Calculated properties

* free-standing HfO2 slab (parent phase: tetragonal P42/nmc, orientation: (100), cation layers: 8), indexing cell 3.6 Å × 3.6 Å × 5.2 Å, H2O uptake of 1 per 37 Å² per side: r²SCAN on r²SCAN+rVV10 geometries (remark: the same calculation in r2SCAN+rVV10 missed its lab check; it may have no barrier to the lower form; rough, as the bare film leaves this phase; only metastable) ΔE_ads per H2O vs. the bare slab (exothermic if negative) -1.421 eV
* isolated slab with 3 metal-atom layers built from bulk ferroelectric Pca21 ZrO2 in the (111) orientation, polar c axis, coverage of 4 H2O per 46 Å² on each face: PBEsol on r²SCAN+rVV10 geometries (remark: the same calculation in r2SCAN+rVV10 missed its lab check; includes the effect of the field from its faces' net charge) ΔE_ads per H2O vs. the bare slab (exothermic if negative) -1.128 eV